DFT results

| Compound | Symmetry | Functional | Peak electromechanical coupling k² of the shear thickness mode [%] | max. e31,f (clamped film) [C/m2] | Energy harvesting figure of merit in the optimum orientation [GPa] |
|---|---|---|---|---|---|
| SnIn2MgO6 | R3 | r²SCAN | 0.7 | 0.30 | 0.95 |
| Al2Zn3SeS5 | R3 | r²SCAN | 0.9 | 0.20 | 0.56 |
| In2Li2GeSe6 | Cc | r2SCAN+rVV10 and r2SCAN | 3.0 | 0.26 | 0.77 |
| SnZnAg2TeS3 | Cm | r2SCAN+rVV10 and r2SCAN | 1.9 | 0.30 | 1.0 |
| Al5O3N3 | Pmm2 | r²SCAN | 11.1 | 0.61 | 6.8 |
| In2ScYO6 | R3 | r²SCAN | 0.5 | 0.42 | 1.4 |
| ZnCd2S3 | Imm2 | r²SCAN | 2.8 | 0.30 | 1.1 |
| ordered MgTe0.25Se0.75 | R3m | r2SCAN+rVV10 and r2SCAN | 3.1 | 0.22 | 0.8 |